Task: estimate the Meep, on r2SCAN result for rhombohedral Ga2 Hf5 N3 [R-3m, no. 166] (gap: HSE06).
Answer: best focus (BF) difference between two pitches on the photomask 5.6 nm and image contrast of the mask's dense lines 98.3 %

Task: estimate the DFT (r2SCAN) result for the (1-21) surface plane of triclinic La4 S1 Se7 [P1, no. 1] (remark: may be polar).
Answer: E_surf 0.61 J/m^2

Task: estimate the DFT (r2SCAN) result for orthorhombic Ge3 Sc2 [Immm, no. 71].
Answer: ΔHf -0.66 eV/atom

Q: What does DFT (r2SCAN) give for orthorhombic Ag1 In1 Ti4 [Cmmm, no. 65]?
A: The density ρ is 6.45 g/cm³, the E_compound − E_competing phases is 8 meV per atom, the cohesive energy of the solid is 4.14 eV/atom and the N(EF) is 0.58 per eV per atom.